First-principles data

| Formula | System | Method | Remark | Result |
|---|---|---|---|---|
| N vacancy with added OH near the interface of Si3N4 on the polar faces of GaN | 1.2 Å from the Ga-face GaN (0001) interface (interface 1) into the amorphous Si3N4 | TASK | one site in one model; the passivant doesn't stay bonded at the defect; the same calculation in HSE06 missed its lab check | trap energy E_T − E_V for the +2/0 transition, with respect to the GaN valence band 1.93 eV |
| Ga vacancy near the interface between HfO2 and GaN(0001) | in GaN, 6.1 Å from interface 1 (GaN (0001), Ga face, against HfO2), 4 N neighbours | TASK | one site in one model; a metastable level in HSE06; the defect moves or rebonds away from this site; a broken-symmetry spin state; the same calculation in HSE06 missed its lab check | trap energy E_T − E_V for the +2/+1 transition, with respect to the GaN valence band 0.08 eV |